First-principles data

beta-silicon nitride, Pt interstitial defect, charge +1, spin 1/2, about Ci symmetry, nucleus: N with 3 Si at 1.74 to 1.75 Å, 2.67 Å from the atom with the most spin, mean of 2 alike
functional: HSE06
isotropic ¹⁴N hyperfine coupling a: -1.53 MHz
axial ¹⁴N hyperfine coupling b (A∥ = a + 2b): -0.18 MHz
quadrupole coupling eQVzz/h of ¹⁴N: -2.12 MHz
field-gradient asymmetry η: 0.12
net spin on the atom (in its Voronoi cell): -0.009 electrons
net s spin on the atom (in its PAW sphere): -0.001 electrons

wurtzite GaN in P63mc, Sb on Ga's site, charge +1, spin 1/2, about C3v symmetry, nucleus: N with 3 Ga at 1.96 Å and 1 Sb at 2.12 Å, with the most spin
functional: PBEsol on HSE06 geometries
isotropic ¹⁴N hyperfine coupling a: 73.1 MHz
axial ¹⁴N hyperfine coupling b (A∥ = a + 2b): 8.30 MHz
quadrupole coupling eQVzz/h of ¹⁴N: 0.86 MHz
net spin on the atom (in its Voronoi cell): 0.176 electrons

sinoite (disilicon dinitride oxide), Sb substituting for Si, charge 0, spin 1/2, about C1 symmetry, nucleus: N with 2 Si at 1.69 Å and 1 Sb at 2.02 Å, 2.02 Å from the atom with the most spin
functional: PBEsol on HSE06 geometries
isotropic ¹⁴N hyperfine coupling a: 47.0 MHz
axial ¹⁴N hyperfine coupling b (A∥ = a + 2b): 11.0 MHz
quadrupole coupling eQVzz/h of ¹⁴N: -2.15 MHz
net spin on the atom (in its Voronoi cell): 0.215 electrons

wurtzite aluminum nitride in #186, N on the Al site, charge +3, spin 1/2, about Cs symmetry, nucleus: N with 3 Al at 1.88 to 1.91 Å, with the most spin
functional: DD-PBE0 on HSE06 geometries
isotropic ¹⁴N hyperfine coupling a: 23.4 MHz
axial ¹⁴N hyperfine coupling b (A∥ = a + 2b): 37.8 MHz
quadrupole coupling eQVzz/h of ¹⁴N: 5.82 MHz
net spin on the atom (in its Voronoi cell): 0.839 electrons